With PET-OMAD-S (machine-learned potential), we obtain for W3Nb (P2/m) (remark: without LO-TO splitting) a highest phonon wavenumber at q = 0 (without LO–TO splitting) of 234 1/cm.

With DFT-LDA, we obtain for HfPtS4 (P2/m) an electron band mass of 0.43 m_0.